| compound | space group | functional | ratio of bulk to shear moduli (K/G) | longitudinal wave speed cL [km s⁻¹] | speed of sound (transverse waves) [km s⁻¹] | average sound velocity [km s⁻¹] | TD [K] | glass limit of κ_lat [W m-1 K-1] |
|---|---|---|---|---|---|---|---|---|
| HgCs2I2F2 | I4/mmm, no. 139 | r2SCAN+rVV10 | 2.81 | 2.29 | 1.12 | 1.26 | 119 | 0.25 |